Calculated properties

tetragonal In₂GaAs₃ in No. 119, (116) surface plane
functional: r2SCAN+rVV10
semilocal electron affinity χ = E_vac − EC: 4.60 eV
IE (semilocal DFT): 5.01 eV

monazite-type bismuth orthophosphate in No. 14, (011) surface plane
functional: r2SCAN+rVV10
semilocal electron affinity χ = E_vac − EC: 3.46 eV
IE (semilocal DFT): 7.90 eV

tetragonal Ag₂WSe₄ in No. 121, (001) surface plane
functional: r2SCAN+rVV10
semilocal electron affinity χ = E_vac − EC: 4.31 eV
IE (semilocal DFT): 5.39 eV

KPb2(CO3)2F in P63/mmc, (0001) surface
functional: r2SCAN+rVV10
semilocal electron affinity χ = E_vac − EC: 2.16 eV
IE (semilocal DFT): 5.82 eV

tetragonal CuGaI₄ in No. 82, (100) surface plane
functional: r2SCAN+rVV10
semilocal electron affinity χ = E_vac − EC: 3.94 eV
IE (semilocal DFT): 5.83 eV

orthorhombic YInF₆ in No. 31, (100) surface plane
functional: r2SCAN+rVV10
semilocal electron affinity χ = E_vac − EC: 4.25 eV
IE (semilocal DFT): 9.90 eV

tetragonal Cu₂HgI₄ (copper tetraiodomercurate) in No. 111, (110) surface plane
functional: r2SCAN+rVV10
semilocal electron affinity χ = E_vac − EC: 4.64 eV
IE (semilocal DFT): 5.38 eV

orthorhombic Cs₂PdCl₂F₂ in No. 65, (201) surface plane
functional: r2SCAN+rVV10
semilocal electron affinity χ = E_vac − EC: 3.97 eV
IE (semilocal DFT): 5.95 eV

monoclinic Pb₃(BO₃)₂ in No. 12, (001) surface plane
functional: r2SCAN+rVV10
semilocal electron affinity χ = E_vac − EC: 2.29 eV
IE (semilocal DFT): 5.32 eV